Computed values

crystal	symmetry	case	method	remark	binding energy E$_{b}$ (positive values indicate an attractive interaction) [eV]
Ru	P63/mmc	Mn-H pair (Mn on Ru's site and interstitial H), 96-site supercell, 3.30 Å apart, sharing 3 host neighbours, H beside 6 Ru	r2SCAN meta-GGA	not checked against measurements; the functionals find different magnetic states; this functional magnetizes the host in some of these cells, perhaps spuriously	0.034